Simulation summary

At the PET-OMat-S (machine-learned potential) level, the (001) surface of AuAsTe (space group C2/m) (13.1 Å film) shows a surface energy of 0.04 J/m2.
At the r2SCAN level, a (11-20)-oriented AuSb surface (space group R-3m, rhombohedral) (4.1 Å thick) shows a surface energy of 0.44 J/m2.